DFT results

compound & case & method & remark & result \\
\hline
amorphous Si3N4 with 4.3 NH2 and 4.3 NH per nm² & etch step (*N)3Si(NH2) + HCl(g) → (*N)2SiCl(NH2) + *NH (HCl breaking the Si-N back bond), at one SiN₄ unit with initial-state Si–N distances of 1.73, 1.73, 1.79 and 1.79 Å, lateral cell area 1.16 nm² & ωB97M-V//r2SCAN+rVV10 & not checked against measurements; its edge-sharing tetrahedra may be unusually reactive; one patch of a glass that a learned potential made; one site of one small amorphous model; the surface is metastable, as it has a lower form & energy change from the separated reactants to the product 0.32 eV \\
dissociation of adsorbed H$_{2}$ into 2 H adatoms on Ir(111) at a Cp coverage of 1.2 nm⁻² & 1.61 nm² of surface per periodic cell & optB88-vdW//rev-vdW-DF2 & not checked against measurements & reaction energy at infinite separation of the adsorbed species -0.79 eV \\
decomposition of SiHCl$_{3}$* to SiHCl$_{2}$* + Cl* over Co/Si-terminated CoSi(100) in the presence of coadsorbed PF$_{3}$ (4.3 nm⁻²) & 1.17 nm² of surface per periodic cell & RPBE//rev-vdW-DF2 & not checked against measurements; an adsorbed state may be short-lived & reaction energy at infinite separation of the adsorbed species 0.46 eV \\
amorphous InGaZnO4 with 6.9 OH per nm² & reaction O-H* + O-Ta(NtBu)(NEt2)2* → (O)2Ta(NtBu)(NEt2)* + HNEt2 (later ligand exchange; following O-H* + Ta(NtBu)(NEt2)3 → O-Ta(NtBu)(NEt2)2* + HNEt2; the grafted Ta is bonded to two O of the surface), 1.16 nm² cell & HSE06-D3(BJ)//r2SCAN+rVV10 & not checked against measurements; one patch of a glass that a learned potential made & reaction energy ΔE$_{r}$ to the isolated products 1.24 eV; ΔE(ads. products), pre-desorption reaction energy 0.88 eV; desorption energy E$_{des}$ (gaseous product) 0.36 eV \\
reaction Al(N(CH3)3)* → Al* + N(CH3)3* on Al/Cu-terminated η2-CuAl(001) (axes b < c < a) & - & r2SCAN+rVV10//rev-vdW-DF2 & this method puts whole depositions too far uphill & reaction energy at infinite separation of the adsorbed species -0.11 eV \\
HfSiO$_{4}$ (amorphous) & reaction Hf-O + HBr → Hf-Br + H-O of one molecule with one Hf-O bond, lowest of all such bonds tested & rev-vdW-DF2 on r2SCAN+rVV10 geometries & the same calculation in r2SCAN+rVV10 missed its lab check on reaction energies; a learned potential made the glass; the search is unsure in glasses with a metal; the attacked bond doesn't fully break & reaction energy relative to the gas-phase molecule and the pristine glass (negative = exothermic) -1.06 eV \\
HCOOH(a) → HCOO(a) + H(a) on the Ru(10$\bar{1}$5) surface with a preadsorbed oxygen density of 8.9 atoms/nm² & 1.35 nm² of surface per periodic cell & rev-vdW-DF2 & not checked against measurements; the search may have missed a lower arrangement of the layer & reaction energy at infinite separation of the adsorbed species -0.22 eV \\
CHCCHCHO* dissociation to CHCHCCH* + O* at the (100) surface of rhodium & - & RPBE//rev-vdW-DF2 & not checked against measurements & reaction energy at infinite separation of the adsorbed species -0.03 eV \\
elementary step Ru(CO)$_{4}$* → Ru(CO)$_{3}$* + CO* on RuAl(110) with mixed Al/Ru termination & - & r2SCAN+rVV10//rev-vdW-DF2 & this method puts whole depositions too far uphill; a bond is so stretched that an adsorbate may be little more than its pieces; a ligand is bound by another atom than usual; the slab's lower magnetic state isn't used & reaction energy at infinite separation of the adsorbed species 0.25 eV \\
Ni(tmeda)Cl$_{2}$(ads) + Al(CH$_{3}$)$_{2}$(ads) → Ni(tmeda)Cl(ads) + Al(CH$_{3}$)$_{2}$Cl(ads) on NiAl(100) with Al termination & tmeda: tetramethylethylenediamine & RPBE//rev-vdW-DF2 & this method puts whole depositions too far uphill & reaction energy at infinite separation of the adsorbed species -0.15 eV \\
SiH$_{2}$I$_{2}$* → SiHI$_{2}$* + H* step on a RhSi(011) surface (MnP type, b < a < c) terminated by Si and precovered with 12.6 Si atoms per nm² & 1.58 nm² of surface per periodic cell & rev-vdW-DF2 & not checked against measurements; the search may have missed a lower arrangement of the layer & reaction energy at infinite separation of the adsorbed species -0.80 eV \\
Si(100)-(2×1) slab fully Cl-capped at the dimers, one Cl per dimer atom & etch step Cl(g) → Cl (on its neighbour Si), with none of the surface's bonds parted (the first reaction of Cl• near the Si-Si back bond of (*Si)2(*SiCl)SiCl; doped with As; As in place of a subsurface Si, two bonds from the site), simulation cell with a 1.18 nm² cross-section parallel to the surface & HSE06-D3(BJ)//r2SCAN+rVV10 & not checked against measurements; the product is barely a minimum; without the halogen atom's spin-orbit coupling & energy change from the separated reactants to the product -2.63 eV \\
SiO$_{2}$(101) (α-cristobalite, 4.9 single silanols/nm²) & reaction In-O-H* + InMe3 → In-O-InMe2* + CH4 (next cycle's ligand exchange; following O-H* + InMe3 → O-InMe2* + CH4 and then O-InMe2* + H2O → O-InMe(OH)* + CH4 and then O-InMe(OH)* + H2O → O-In(OH)2* + CH4; the grafted In is bonded to one O and one OH of the surface), calculated in a cell of 1.63 square nanometers & rev-vdW-DF2//r2SCAN+rVV10 & not checked against measurements; other bonds change too; the reference surface relaxed to a lower form; the starting fragment isn't quite the equation's & overall reaction energy ΔE (isolated reactants → isolated products) -1.78 eV; ΔE (separated reactants → adsorbed products, before desorption) -1.96 eV; desorption energy of the gaseous byproduct 0.19 eV \\
the reaction MeCpH* → (MeCp)* + H* on Si-terminated HfSi(210) (axes b < c < a) & MeCpH: 1-methylcyclopentadiene & RPBE//rev-vdW-DF2 & not checked against measurements & reaction energy at infinite separation of the adsorbed species -0.66 eV \\
hydroxylated α-Al$_{2}$O$_{3}$(0001) with 15.3 bridging OH/nm² & reaction O-H* + (O)2HfCl2* → (O)3HfCl* + HCl (later ligand exchange; following O-H* + HfCl4 → O-HfCl3* + HCl and then O-H* + O-HfCl3* → (O)2HfCl2* + HCl; the grafted Hf is bonded to two O and one OH of the surface), cell cross-section 1.37 nm² parallel to the surface & rev-vdW-DF2//r2SCAN+rVV10 & not checked against measurements & reaction energy to separated products at the most favourable site found 1.39 eV \\
reaction ZrCp2Cl2* + Al(CH3)3* → ZrCp2Cl* + Al(CH3)3Cl* on Al-terminated D023-ZrAl3(110) & - & optB88-vdW//rev-vdW-DF2 & this method puts whole depositions too far uphill & reaction energy at infinite separation of the adsorbed species 0.05 eV \\
CH$_{3}$OH* → CH$_{3}$O* + H* on Mo(110) precovered with 2.9 (CH$_{3}$)$_{3}$CN/nm² & 1.75 nm² of surface per periodic cell & RPBE//rev-vdW-DF2 & not checked against measurements & reaction energy at infinite separation of the adsorbed species -1.31 eV \\
the reaction BH3* + Cl* → BH2* + HCl* on W(110) & - & r2SCAN+rVV10//rev-vdW-DF2 & not checked against measurements & reaction energy at infinite separation of the adsorbed species 2.25 eV \\
reaction SiI$_{2}$OCH(CH$_{2}$N(CH$_{3}$)$_{2}$)(CH$_{3}$)* → SiIOCH(CH$_{2}$N(CH$_{3}$)$_{2}$)(CH$_{3}$)* + I* on Ni/Si-terminated NiSi(010) (axes b < a < c) & - & optB88-vdW//rev-vdW-DF2 & not checked against measurements; the surface itself rearranges & reaction energy at infinite separation of the adsorbed species -0.55 eV \\
the reaction H2* → 2 H* on Al-terminated γ-TiAl(110) precovered with 4.4 N(CH3)2 per nm² & 1.37 nm² cell & optB88-vdW//rev-vdW-DF2 & not checked against measurements & reaction energy at infinite separation of the adsorbed species -1.49 eV \\
the reaction Mo(NH3)(CO)4* → Mo(NH2)(CO)4* + H* on Mo/N-terminated β-Mo2N(001) & - & RPBE//rev-vdW-DF2 & this method puts whole depositions too far uphill; a ligand is bound by another atom than usual & reaction energy at infinite separation of the adsorbed species -0.49 eV \\
dissociation of adsorbed AlH into adsorbed Al and H on the Al-terminated Ni$_{2}$Al$_{3}$(10$\bar{1}$1) surface & - & RPBE//rev-vdW-DF2 & this method puts whole depositions too far uphill & reaction energy at infinite separation of the adsorbed species -0.22 eV \\
*SiBr$_{2}$CH$_{3}$ → *SiBrCH$_{3}$ + *Br on Mo$_{5}$Si$_{3}$(110) (Si-terminated) & - & RPBE//rev-vdW-DF2 & not checked against measurements & reaction energy at infinite separation of the adsorbed species -0.92 eV \\
surface reaction MoF$_{6}$* + SiCl$_{3}$* → MoF$_{5}$* + SiCl$_{3}$F* on the Si-terminated (10$\bar{1}$1) surface of hexagonal MoSi$_{2}$ & - & r2SCAN+rVV10//rev-vdW-DF2 & this method puts whole depositions too far uphill; the surface itself rearranges & reaction energy at infinite separation of the adsorbed species -0.73 eV \\
COOH(ads) → CO$_{2}$(ads) + H(ads) on clean Si-terminated ZrSi$_{2}$(021), axes c < a < b & - & rev-vdW-DF2 & not checked against measurements & reaction energy at infinite separation of the adsorbed species -0.27 eV \\
reaction NO* → N* + O* on Al/Cu-terminated θ-CuAl2(101) & - & rev-vdW-DF2 & not checked against measurements; the surface itself rearranges & reaction energy at infinite separation of the adsorbed species -3.20 eV \\
porous organosilicate glass (SiCOH) with two methyl groups to three Si (modelled as Si27C18O45H54) & reaction Si-CH3 + CH3OH → Si-OCH3 + CH4 of one molecule with one Si-CH3 bond, at one 1.84 Å bond picked as typical, with the attacked Si bonded to 3 O and 1 C, and the leaving C to 3 H and 1 Si at angles of 111°, 111° and 111° to the bond & PBE0-D3(BJ) on r2SCAN+rVV10 geometries & the same calculation in r2SCAN+rVV10 missed its lab check on reaction energies; the glass is a bond-switching model & net reaction energy (zero at infinitely separated molecule and glass, byproduct evolved as free gas, exothermic negative) -1.11 eV \\
reaction SiH2I2* → SiHI2* + H* on Si-terminated PtSi(011) (axes b < a < c) precovered with 3.8 CH3 per nm² & 1.58 nm² of surface per periodic cell & RPBE//rev-vdW-DF2 & not checked against measurements & reaction energy at infinite separation of the adsorbed species -1.32 eV \\
SiOₓ glass (x = 1.5, simulated as Si$_{44}$O$_{66}$) & reaction Si-O + H2 → Si-H + H-O of one molecule with one Si-O bond, single 1.66 Å Si-O bond singled out for a low TS, attacked Si center bearing 3 O and 1 Si, outgoing O attached to 2 Si with its other bond 121° from the one that breaks & rev-vdW-DF2 on r2SCAN+rVV10 geometries & the same calculation in r2SCAN+rVV10 missed its lab check on reaction energies; the glass is a bond-switching model & reaction energy relative to the gas-phase molecule and the pristine glass (negative = exothermic) 1.27 eV \\
hydroxylated β-Ga$_{2}$O$_{3}$(010) surface (5.8 terminal OH nm⁻², 5.8 bridging OH nm⁻²) & reaction O-H* + O-Ga(OH)2* → (O)2Ga(OH)* + H2O (condensation; following O-H* + GaMe3 → O-GaMe2* + CH4 and then O-GaMe2* + H2O → O-GaMe(OH)* + CH4 and then O-GaMe(OH)* + H2O → O-Ga(OH)2* + CH4; the grafted Ga is bonded to one O and one OH of the surface), cell cross-section 1.37 nm² parallel to the surface & HSE06-D3(BJ)//r2SCAN+rVV10 & not checked against measurements; may be largely strain & reaction energy ΔE$_{r}$ to the isolated products 1.66 eV; ΔE(ads. products), pre-desorption reaction energy 0.44 eV; desorption energy E$_{des}$ (gaseous product) 1.22 eV \\
otherwise clean (110)-oriented InP surface & reaction AsH2* → AsH* + H* (decomposition of an adsorbed fragment; the group's H moves to a surface P atom that is three or more bonds from its site) at two bonded surface atoms (In-AsH2 and P-H), cell cross-section 1.47 nm² parallel to the surface & HSE06-D3(BJ)//r2SCAN+rVV10 & not checked against measurements & energy of the products relative to the reactants 0.61 eV \\
hydroxylated monoclinic HfO2(-111), with 2.3 terminal OH and 2.3 bridging OH per nm² & reaction Cr(CO)6 → Cr(CO)5* + CO (neutral ligand's displacement), 1.31 nm² cell & r2SCAN+rVV10 & not checked against measurements & reaction energy ΔE, separated reactants → separated products 0.12 eV; reaction energy ΔE, separated reactants → adsorbed products (before desorption) -0.52 eV; desorption energy E$_{des}$ (gaseous product) 0.65 eV \\